DFT results

The removal of one surface atom as NH3(g) on F/NH-terminated β-Si3N4(0001) (6.0 F/nm², 6.0 NH/nm²) after adsorption of 4.0 HF/nm² (1.50 nm² cell) was studied in rev-vdW-DF2//r2SCAN+rVV10 (remark: not checked against measurements; a rebuilt layer, which a real surface needn't reach; an upper bound), where its removal energy of the most easily removed site found, with surface species providing any ligands equals 1.12 eV.
The removal of one surface atom as H2O(g) on hydroxylated monoclinic HfO2(-111) with 2.3 terminal and 2.3 bridging OH per nm², after adsorption of 3.1 HF per nm² (1.31 nm² cell) was studied in r2SCAN+rVV10 (remark: not checked against measurements; an upper bound), where its removal energy of the most easily removed site found, with surface species providing any ligands equals 1.19 eV.
Within RPBE//r2SCAN+rVV10, the removal of one surface atom as H2O(g) on initially bare wurtzite ZnO(10-10), after adsorbing 3.0 HBr per nm² (1.34 nm² cell) (remark: not checked against measurements; an upper bound) is found to have a removal energy of the most easily removed site found, with surface species providing any ligands of 2.20 eV.
Within r2SCAN+rVV10, the removal of one surface atom as Si(g) on dimer-reconstructed clean (100) surface of silicon, p(2×2) with buckled dimers (1.18 nm² cell) (remark: not checked against measurements; an upper bound) is found to have a removal energy of the most easily removed site found, with surface species providing any ligands of 6.20 eV.
The removal of one surface atom as GeF4(g) on Ge(100)-p(2×2) + 4.7 F/nm², adsorbed on the bare buckled-dimer surface (1.28 nm² cell) was studied in RPBE//r2SCAN+rVV10 (remark: not checked against measurements; an upper bound), where its removal energy of the most easily removed site found, with surface species providing any ligands equals 2.72 eV.
Within r2SCAN+rVV10, the removal of one surface atom as H2O(g) on initially bare anatase TiO2(101) surface at an adsorbed HBr coverage of 5.2 nm⁻² (1.16 nm² cell) (remark: not checked against measurements; an upper bound) is found to have a removal energy of the most easily removed site found, with surface species providing any ligands of 1.70 eV.
Within RPBE//r2SCAN+rVV10, the removal of one surface atom as AlBr(g) on bare Al(111) following bromine adsorption, 3.6 × 10¹⁴ cm⁻² Br added (0.83 nm² cell) (remark: not checked against measurements; an upper bound) is found to have a removal energy of the most easily removed site found, with surface species providing any ligands of 1.47 eV.
The removal of one surface atom as LaCl3(g) on rearranged form of hydroxylated hexagonal La2O3(0001), with OH, after replacing 5.0 OH per nm² by Cl (1.20 nm² cell) was studied in HSE06//r2SCAN+rVV10 (remark: not checked against measurements; a rebuilt layer, which a real surface needn't reach; an upper bound), where its removal energy of the most easily removed site found, with surface species providing any ligands equals 5.56 eV.
The removal of one surface atom as MoF4(g) on initially bare Mo(100), after adsorbing 15.2 F per nm² (0.79 nm² cell) was studied in RPBE//r2SCAN+rVV10 (remark: not checked against measurements; an upper bound; r2SCAN+rVV10's magnetism here may be an artefact), where its removal energy of the most easily removed site found, with surface species providing any ligands equals 1.98 eV.
Within rev-vdW-DF2//r2SCAN+rVV10, the removal of one surface atom as Ni(g) on initially unpassivated NiAl(110) with nitrogen adsorbed to an areal density of 4.3 atoms/nm² (0.92 nm² cell) (remark: not checked against measurements; a rebuilt layer, which a real surface needn't reach; an upper bound) is found to have a removal energy of the most easily removed site found, with surface species providing any ligands of 5.41 eV.
The removal of one surface atom as GaF3(g) on reconstructed clean β-Ga2O3(010) surface after adsorption of 2.9 HF molecules per nm² (1.37 nm² cell) was studied in RPBE//r2SCAN+rVV10 (remark: not checked against measurements; a rebuilt layer, which a real surface needn't reach; an upper bound), where its removal energy of the most easily removed site found, with surface species providing any ligands equals 3.19 eV.
Within r2SCAN+rVV10, the removal of one surface atom as H2O(g) on initially clean bixbyite In2O3(111) after adsorption of 6.8 HF/nm² (1.78 nm² cell) (remark: not checked against measurements; a rebuilt layer, which a real surface needn't reach; an upper bound) is found to have a removal energy of the most easily removed site found, with surface species providing any ligands of 1.10 eV.
The removal of one surface atom as Ni(g) on NiSi(010) (Pnma, b < a and b < c) with 3.5 I atoms per nm² adsorbed on the clean surface (1.13 nm² cell) was studied in RPBE//r2SCAN+rVV10 (remark: not checked against measurements; a rebuilt layer, which a real surface needn't reach; an upper bound; the starting surface has a lower form), where its removal energy of the most easily removed site found, with surface species providing any ligands equals 5.01 eV.
Within HSE06//r2SCAN+rVV10, the removal of one surface atom as GaCl3(g) on structurally rearranged OH-functionalized amorphous InGaZnO4 that has adsorbed 3.4 HCl molecules per square nanometer (1.16 nm² cell) (remark: not checked against measurements; a rebuilt layer, which a real surface needn't reach; an upper bound; one patch of a glass that a learned potential made) is found to have a removal energy of the most easily removed site found, with surface species providing any ligands of 2.66 eV.
The removal of one surface atom as AgBr(g) on initially bare Ag(100), after adsorbing 0.8 Br per nm² (1.33 nm² cell) was studied in r2SCAN+rVV10 (remark: not checked against measurements; an upper bound), where its removal energy of the most easily removed site found, with surface species providing any ligands equals 3.90 eV.
The removal of one surface atom as H2O(g) on initially pristine α-Al2O3(0001) with HCl adsorbed at 7.3 nm⁻² (1.37 nm² cell) was studied in HSE06//r2SCAN+rVV10 (remark: not checked against measurements; a rebuilt layer, which a real surface needn't reach; an upper bound), where its removal energy of the most easily removed site found, with surface species providing any ligands equals 2.01 eV.
Within RPBE//r2SCAN+rVV10, the removal of one surface atom as H2O(g) on initially clean bixbyite Y2O3(111) after adsorption of 4.6 HF/nm² (1.94 nm² cell) (remark: not checked against measurements; a rebuilt layer, which a real surface needn't reach; an upper bound) is found to have a removal energy of the most easily removed site found, with surface species providing any ligands of 1.14 eV.
Within RPBE//r2SCAN+rVV10, the removal of one surface atom as CH(g) on initially unpassivated, dimerized diamond (100) in the symmetric (2×1) structure, after adsorbing 11.9 hydrogen atoms per nm² (1.01 nm² cell) (remark: not checked against measurements; an upper bound; r2SCAN+rVV10's magnetism here may be an artefact) is found to have a removal energy of the most easily removed site found, with surface species providing any ligands of 9.99 eV.
Within RPBE//r2SCAN+rVV10, the removal of one surface atom as Ti(g) on rearranged form of bare C54-TiSi2(001), after adsorbing 15.3 H per nm² (1.57 nm² cell) (remark: not checked against measurements; a rebuilt layer, which a real surface needn't reach; an upper bound) is found to have a removal energy of the most easily removed site found, with surface species providing any ligands of 6.54 eV.
Within r2SCAN+rVV10, the removal of one surface atom as GeH(g) on initially bare Si0.5Ge0.5(100), with buckled dimers (p(2×2)), after adsorbing 1.6 HCl per nm² (1.23 nm² cell) (remark: not checked against measurements; an upper bound; one random arrangement of the alloy) is found to have a removal energy of the most easily removed site found, with surface species providing any ligands of 6.01 eV.
Within rev-vdW-DF2//r2SCAN+rVV10, the removal of one surface atom as CuI(g) on initially bare Cu(110), after adsorbing 1.4 I per nm² (0.72 nm² cell) (remark: not checked against measurements; an upper bound) is found to have a removal energy of the most easily removed site found, with surface species providing any ligands of 3.88 eV.
The removal of one surface atom as AsCl3(g) on initially bare GaAs(110), after adsorbing 17.7 Cl per nm² (1.35 nm² cell) was studied in rev-vdW-DF2//r2SCAN+rVV10 (remark: not checked against measurements; a rebuilt layer, which a real surface needn't reach; an upper bound), where its removal energy of the most easily removed site found, with surface species providing any ligands equals 0.49 eV.
Within r2SCAN+rVV10, the removal of one surface atom as H2O(g) on OH-terminated MgO(111) (initial bridging hydroxyl density 13.1 nm⁻²) with HF adsorbed at a coverage of 2.2 nm⁻² (0.92 nm² cell) (remark: not checked against measurements; a rebuilt layer, which a real surface needn't reach; an upper bound) is found to have a removal energy of the most easily removed site found, with surface species providing any ligands of 0.65 eV.
The removal of one surface atom as H2O(g) on restructured a-SiO2 terminated by free OH after adsorption of 4.1 HCl molecules per nm² (1.45 nm² cell) was studied in r2SCAN+rVV10 (remark: not checked against measurements; a rebuilt layer, which a real surface needn't reach; an upper bound; one patch of a glass that a learned potential made), where its removal energy of the most easily removed site found, with surface species providing any ligands equals 0.64 eV.
The removal of one surface atom as NH3(g) on AlN(10-10), with one F on each top Al and one H on each top N, after adsorbing 6.5 HF per nm² (0.93 nm² cell) was studied in rev-vdW-DF2//r2SCAN+rVV10 (remark: not checked against measurements; a rebuilt layer, which a real surface needn't reach; an upper bound), where its removal energy of the most easily removed site found, with surface species providing any ligands equals 1.32 eV.
The removal of one surface atom as SiH4(g) on initially bare CoSi2(111), ending in a Si-Co-Si trilayer, after adsorbing 12.8 H per nm² (1.10 nm² cell) was studied in RPBE//r2SCAN+rVV10 (remark: not checked against measurements; an upper bound), where its removal energy of the most easily removed site found, with surface species providing any ligands equals 1.47 eV.
The removal of one surface atom as WO3(g) on initially bare W(110), after adsorbing 3.5 O per nm² (0.85 nm² cell) was studied in r2SCAN+rVV10 (remark: not checked against measurements; an upper bound), where its removal energy of the most easily removed site found, with surface species providing any ligands equals 12.00 eV.
Within r2SCAN+rVV10, the removal of one surface atom as GaF3(g) on GaN(10-10) slab with 6.1 HF per nm² adsorbed on its originally bare surface (0.99 nm² cell) (remark: not checked against measurements; an upper bound) is found to have a removal energy of the most easily removed site found, with surface species providing any ligands of 7.24 eV.
Within r2SCAN+rVV10, the removal of one surface atom as PtCl4(g) on bare Pt(110) following chlorine adsorption, 4.6 × 10¹⁴ cm⁻² Cl added (0.87 nm² cell) (remark: not checked against measurements; an upper bound; its electronic state is in doubt; r2SCAN+rVV10's magnetism here may be an artefact) is found to have a removal energy of the most easily removed site found, with surface species providing any ligands of 8.82 eV.
The removal of one surface atom as SiCl(g) on 4H-SiC(0001), with one OH on each top Si atom, after replacing 3.1 OH per nm² by Cl (0.98 nm² cell) was studied in r2SCAN+rVV10 (remark: not checked against measurements; an upper bound; on the hexagonally stacked one of this polytype's two terraces; the starting surface has a lower form), where its removal energy of the most easily removed site found, with surface species providing any ligands equals 9.23 eV.
Within RPBE//r2SCAN+rVV10, the removal of one surface atom as H2O(g) on initially bare ZrO2(-111) (monoclinic phase) + 1.5 HBr/nm² adsorbed (1.33 nm² cell) (remark: not checked against measurements; an upper bound) is found to have a removal energy of the most easily removed site found, with surface species providing any ligands of 1.74 eV.